DFT results

[PBEsol] 4H-silicon carbide, vanadium diffusing interstitially, path: the lowest for long-range travel within one plane, charge +2 (remark: the supercell may bias an open shell's anisotropy; not checked against measurements): lowest principal value of the saddle's elastic dipole less the ground state's orientation average (positive if it expands the crystal) = -6.9 eV, middle principal value of the saddle's elastic dipole less the ground state's orientation average (positive if it expands the crystal) = 3.8 eV, highest principal value of the saddle's elastic dipole less the ground state's orientation average (positive if it expands the crystal) = 23.7 eV
[scalar-relativistic CCSD(T)] Cr + Xe system (two neutral atoms in free space), lowest electronic state found, relative to the separate atoms (remark: not checked against measurements): interaction energy (3.25 Å apart) = 0.033 eV
[transition-state theory on HSE06-D3(BJ)//r²SCAN+rVV10] methylated amorphous SiO2 (a model of SiOCH), with 2.8 Si-CH3 and 1.4 OH per nm², carrying the product of O-H* + Ru(C6H6)(chd) → O-Ru(C6H6)(chd·H)*, reaction Ru(C6H6)(chd·H)* + H2 → RuH(C6H6)(chd·H)* + H* (with that H on an atom that held the fragment), 1.45 nm² cell, gas at 10 Pa (remark: not checked against measurements; a lower path may exist; one patch of a glass that a learned potential made; the slab may have a lower form; with estimated vibrations): log10 of the rate constant of the reaction from the adsorbed state in s⁻¹ (250 °C) = -1.6
[r²SCAN+rVV10] OH-terminated a-InGaZnO₄ (rearranged) after substitution of F for 0.9 OH per nm², 1.16 nm² cell (remark: one patch of a glass that a learned potential made): mean Bader charge before the modification (surface Ga bonded to 1 F of the added atoms) = 1.96 e, mean Bader charge after the modification (surface Ga bonded to 1 F of the added atoms) = 2.00 e, mean length of the intact back bonds to O before the modification (surface Ga bonded to 1 F of the added atoms) = 1.857 Å, mean length of the intact back bonds to O after the modification (surface Ga bonded to 1 F of the added atoms) = 1.844 Å